First-principles data

bare α-Al2O3(0001), surface Al atom (bonded to 3 O, and to C of the adsorbate; 0.4 Å above the adsorbate-free surface's top heavy atom; one of 3 alike) beside intact adsorbed AlMe3, coverage 0.73 per nm² / r2SCAN+rVV10 (remark: at best metastable, as a reacted form is lower) / shortest bond length Al-O: 1.71 Å / longest bond length Al-O: 1.78 Å / bond length Al-C (to the adsorbate): 2.13 Å